Simulation summary

Al$_{3}$IMgTe$_{4}$ in R3m, rhombohedral, carriers: electrons by a calculation of masses (PBEsol's bands fitted to HSE06's, with spin-orbit coupling) => m$_{e}$* (HSE06, lightest direction) 0.28 mₑ, largest principal electron effective mass (HSE06) 4.25 mₑ, conduction-band DOS effective mass from HSE06 1.95 mₑ, assured conduction-band density of states effective mass at the HSE06 level 1.95 mₑ, HSE06 Fermi surface complexity factor for electrons 10.4, assured n-type complexity factor calculated with the HSE06 hybrid functional 10.4